Simulation summary

Within HSE03, the (11-20) surface of NaAcPo2 (R-3m) (9.6 Å film) is found to have a calculated E$_{gap}$ of 1.82 eV.
Within DFT (PBEsol), a Br$_{\mathrm{Te}}$ center in Sc$_{5}$SbTe$_{4}$ (I4/m, tetragonal) (1 out of 12) is found to have an energy of substitution of 0.50 eV.
Within DFT (PBEsol), L12 Ni$_{3}$Ge (111) (Pm$\bar{3}$m, cubic) (4.1-Å-thick slab) is found to have a calculated E$_{gap}$ of 0.00 eV.
Ca$_{6}$NiSb$_{2}$ (10$\bar{1}$0) (P$\bar{6}$2m, hexagonal) (14.2-Å-thick slab) was studied in hybrid DFT (HSE06) (remark: doubtful: it includes the strain energy of another functional's geometry), where its specific surface energy equals 0.51 J m⁻².
MoVPt$_{2}$Se$_{8}$ (P2, monoclinic) was studied in r²SCAN+rVV10 (remark: doubtful), where its magnetic moment per atom equals 0.08 μB/atom.
The (110) surface plane of cesium hexachloroselenate(IV) (Fm$\bar{3}$m, cubic) (7.3-Å-thick slab) was studied in HSE12s, where its ionization energy equals 7.26 eV.
Within DFT (PBEsol), Fe$_{2}$Zr$_{2}$CSi$_{2}$ (100) (C2/m, monoclinic) (11.9-Å-thick slab) is found to have an E$_{vac}$ − E$_{F}$ of 4.12 eV.
Within DFT (PBEsol), Ni$_{6}$Fe$_{4}$CoPt (P1, triclinic) is found to have a volume per atom of 11.1 Å³ per atom.
Within DFT (r2SCAN), Na2TlPS4 (I-42m) (remark: doubtful) is found to have a reciprocal of the direction-averaged inverse hole effective mass of 0.780 m_0.
Within HISS, a vanadium atom occupying a silver lattice site in AISe (R$\bar{3}$m, rhombohedral) (1 out of 7) (remark: doubtful: the moment doesn't fit the electron count, so bands are partly filled on this k-mesh) is found to have a calculated largest energy gap near the Fermi level of 0.479 eV, a calculated E$_{LUMO}$ − E$_{HOMO}$ of 0.000 eV, a total magnetization of the cell of 3 Bohr magnetons and a max. atomic spin moment m$_{s}$ of 2.792 Bohr magnetons. Measurements on undoped AgInSe2 (chalcopyrite, I-42d) find a band gap of 1.24 eV (300 K).
Within OFR2, Ca$_{2}$Pd$_{2}$Cu (C2/m, monoclinic) is found to have a DOS within ~0.4 eV of E$_{F}$ of 0.359 states/eV per atom.
A Ti$_{\mathrm{Mo}}$ center in wolframite-type nickel(II) molybdate (1 out of 8) was studied in DFT (LDA) (remark: not the ground state; doubtful: it includes the strain energy of another functional's geometry), where its energy of substitution equals -1.92 eV.
A Rb$_{\mathrm{Ag}}^{0}$ center in Cs$_{3}$RbAg$_{2}$P$_{2}$ (Pm, monoclinic) (32-atom cell, chemical potentials of the pure elements) was studied in DFT (r2SCAN), where its E$_{f}$ equals 1.53 eV.
Within r²SCAN+SOC, a Si$_{\mathrm{In}}$ center (next to 4 As) in In$_{4}$AlN$_{2}$As$_{3}$ (Cm, monoclinic) (1 out of 12) is found to have a DOS within ~0.4 eV of E$_{F}$ of 0.096 states/eV per atom.
Within hybrid DFT (HSE06), Nb substituting for Cd in zinc-blende CdTe (F-43m) (6.25% Nb) (remark: doubtful: the k-mesh, or the interpolation on it, may be too coarse) is found to have a calculated largest energy gap near the Fermi level of 1.242 eV, a total magnetization of the cell of 3 Bohr magnetons and a max. atomic spin moment m$_{s}$ of 1.497 Bohr magnetons. When undoped CdTe (sphalerite, F-43m) is measured, the band gap is 1.5 eV (at Γ).
A Re$_{\mathrm{Mn}}$ center in MnPt$_{4}$PdAs (P4/mmm, tetragonal) (1 out of 4) was studied in DFT (PBEsol), where its DOS within ~0.4 eV of E$_{F}$ equals 0.510 states/eV per atom, its spin polarisation near the Fermi level equals 3.58 %, its total magnetization of the cell equals 14.52 Bohr magnetons and its max. atomic spin moment m$_{s}$ equals 4.080 Bohr magnetons.
Within DFT (r2SCAN), Pb$_{2}$Sn$_{2}$SeTe$_{3}$ (C2/m, monoclinic) is found to have a calculated largest energy gap near the Fermi level of 0.436 eV and a calculated E$_{LUMO}$ − E$_{HOMO}$ of 0.436 eV.
Within TM, the (111) surface of Ni3Sb (Pm-3m) (8.5 Å film) is found to have a calculated E$_{gap}$ of 0.00 eV.
A v$_{\mathrm{F}}^{0}$ center (next to 8 F, 2 La, 1 Na and 1 Sr) in NaSrLaF$_{6}$ (P3, trigonal) (supercell size: 27 atoms) was studied in TASK, where its total magnetization of the cell equals 0.999 Bohr magnetons and its max. atomic spin moment m$_{s}$ equals 0.115 Bohr magnetons.
Within MACE-MPA-0 (machine-learned potential), Cd substituting for Sc (site 2 of 3) in Y2Sc3AlN6 (C2) (1 in 9) is found to have an energy of substitution of 4.67 eV.
Within DFT (PBEsol), RaFAt (P4/nmm, tetragonal) (remark: without LO-TO splitting) is found to have an ω$_{max}$(Γ) of 224 cm-1.
Y$_{2}$PtSi (010) (Amm2, orthorhombic) (5.9-Å-thick slab) was studied in rev-vdW-DF2, where its DOS within ~0.2 eV of E$_{F}$ equals 0.987 states/eV per atom.
Within hybrid DFT (HSE06), V$_{3}$Ru$_{4}$Ni (100) (I4/mmm, tetragonal) (4.2-Å-thick slab) is found to have a calculated E$_{gap}$ of 0.00 eV.
RhSn$_{4}$ (110) (Ccce, orthorhombic) (5.5-Å-thick slab) was studied in DFT (LDA), where its E$_{vac}$ − E$_{F}$ equals 4.54 eV.
Within SG4, a Ta$_{\mathrm{Y}}$ center (site 2 of 2) in Y$_{3}$Pd$_{12}$In (P4/mmm, tetragonal) (1 out of 6) (remark: doubtful: it includes the strain energy of another functional's geometry) is found to have an energy of substitution of 0.67 eV.
Within SevenNet-0 (machine-learned potential), Hf$_{2}$CrB$_{6}$ (P6/mmm, hexagonal) is found to have a lowest zone-centre optic mode frequency (negative when imaginary) of 114.5 cm-1.
Na$_{2}$ScO$_{6}$I (11$\bar{2}$0) (R$\bar{3}$, rhombohedral) (8.2-Å-thick slab) was studied in DFT (LDA), where its ionization energy equals 6.56 eV.
Within DFT (r2SCAN), ScCrAs$_{2}$ (11$\bar{2}$0) (R$\bar{3}$m, rhombohedral) (5.6-Å-thick slab) is found to have a DOS within ~0.2 eV of E$_{F}$ of 0.600 states/eV per atom, a spin polarisation near the Fermi level of 75.83 % and a max. atomic spin moment m$_{s}$ of 3.659 Bohr magnetons.
Within DFT (PBEsol), Zr$_{6}$Al$_{2}$P (P$\bar{6}$2m, hexagonal) is found to have an enthalpy of formation of -0.64 eV atom⁻¹.
Within DFT (r2SCAN), InGa$_{3}$PAs$_{3}$ (Amm2, orthorhombic) is found to have a lattice parameter a of 4.044 Å, a unit cell dimension b of 8.108 Å and a lattice constant c of 11.47 Å.
Within r²SCAN+rVV10, Ti$_{2}$NbC (110) (C2/m, monoclinic) (10.3-Å-thick slab) is found to have an E$_{vac}$ − E$_{F}$ of 3.39 eV.
An Ir$_{\mathrm{Mo}}$ center in D019 MoCo$_{3}$ (1 out of 6) was studied in DFT (r2SCAN), where its DOS within ~0.4 eV of E$_{F}$ equals 0.807 states/eV per atom, its spin polarisation near the Fermi level equals -1.11 %, its total magnetization of the cell equals 15.16 Bohr magnetons and its max. atomic spin moment m$_{s}$ equals 1.089 Bohr magnetons.